DFT results

| formula | system | method | remark | result |
|---|---|---|---|---|
| amorphous Si3N4 with 4.3 NH2 and 4.3 NH per nm² | MoO2Cl2 adsorbed on a full inhibitor layer of 1,2-ethanedithiol (bound by ethanedithiol + NH2* → C2H5S2* + NH3; 3.4 per nm²), 1.16 nm² cell | transition-state theory on ωB97M-V//r²SCAN+rVV10 | not checked against measurements; one patch of a glass that a learned potential made; the reference layer relaxed to a lower form; the slab has a lower form; with estimated vibrations | Arrhenius activation energy of molecular desorption (400 °C) 0.68 eV; log10 of the rate constant of molecular desorption in s⁻¹ (250 °C) 11.2; log10 of the rate constant of molecular desorption in s⁻¹ (400 °C) 12.7 |
| a-HfO2 with a surface OH coverage of 6.7 per nm² | isopropoxodimethylaluminium adsorbed, simulation cell cross-section 1.19 nm² | transition-state theory on r²SCAN+rVV10 | not checked against measurements; includes a rearrangement of the surface; one patch of a glass that a learned potential made | Arrhenius activation energy of molecular desorption (250 °C) 2.64 eV; log10 of the prefactor of molecular desorption in s⁻¹ (250 °C) 20.9; log10 of the rate constant of molecular desorption in s⁻¹ (150 °C) -10.6; log10 of the rate constant of molecular desorption in s⁻¹ (250 °C) -4.5; log10 of the rate constant of molecular desorption in s⁻¹ (350 °C) -0.5; log10 of the rate constant of molecular desorption in s⁻¹ (450 °C) 2.4 |